Calculated properties

Ge2BiSbTe5 (space group R3m) by optB88-vdW → ΔHf -0.14 eV per atom
TiNbVN3 (space group Imm2) by PET-OMat-S (machine-learned potential) → ΔHf -1.23 eV per atom
ordered In0.5Al0.5P0.5Sb0.5 (space group P3m1) by GGA-PBE → ΔHf -0.15 eV per atom
AlB5N4P2 (space group Cm) by LDA → ΔHf -0.71 eV per atom
Nb3VO8 (space group C222) by GGA-PBEsol → ΔHf -2.60 eV per atom
Fe4Co5Ni (space group P4/mmm) by WC (remark: doubtful: it includes the strain energy of another functional's geometry) → ΔHf 0.00 eV per atom
TiNiSi2 (space group P4/mmm) by GGA-PBE (remark: doubtful: it includes the strain energy of another functional's geometry) → ΔHf -0.49 eV per atom
barium zinc oxysulfide (BaZnOS) (space group Cmcm) by MACE-MPA-0 (machine-learned potential) → ΔHf -1.84 eV per atom
Li4NbAg3O8 (space group C2/m) by GGA-PBEsol → ΔHf -1.32 eV per atom
ordered CdS0.5Se0.5 (space group Amm2) by SevenNet-l3i5 (machine-learned potential) (remark: doubtful: it includes the strain energy of another functional's geometry) → ΔHf -0.40 eV per atom
Y2S2Se (space group P-3m1) by RPBE (remark: doubtful: it includes the strain energy of another functional's geometry) → ΔHf -1.59 eV per atom
MgAl2HfO6 (space group R32) by GGA-PBE → ΔHf -2.90 eV per atom
YZn5 (space group P6/mmm) by GGA-PBEsol → ΔHf -0.31 eV per atom
ZnSn3O4 (space group P4mm) by MACE-MPA-0 (machine-learned potential) (remark: doubtful: it includes the strain energy of another functional's geometry) → ΔHf -1.34 eV per atom
BiInSTe2 (space group R3m) by r²SCAN (remark: doubtful: it includes the strain energy of another functional's geometry) → ΔHf -0.36 eV per atom
In4N3F3 (space group C2) by GGA-PBEsol → ΔHf -0.92 eV per atom
Pt2GeSi (space group Pmc21) by GGA-PBE → ΔHf -0.53 eV per atom
VWO4 (space group I-4m2) by vdW-DF-C09 → ΔHf -2.37 eV per atom
ordered In0.5Ga0.5S (space group P-6m2) by PBE+D3(BJ) → ΔHf -0.63 eV per atom
SrTaNO2 (space group Pmc21) by GGA-PBEsol → ΔHf -2.50 eV per atom
ordered AgLiTa1.5Nb0.5O6 (space group R3) by GGA-PBE (remark: doubtful: it includes the strain energy of another functional's geometry) → ΔHf -2.27 eV per atom
VSnS2Se2 (space group P3m1) by PBE+D3(BJ) → ΔHf -0.55 eV per atom
CuCa2GaSe4 (space group I-42m) by GGA-PBE → ΔHf -1.04 eV per atom
ordered Hf0.25Zr0.5Ti0.25Si (space group Pmm2) by GGA-PBE (remark: doubtful: it includes the strain energy of another functional's geometry) → ΔHf -0.52 eV per atom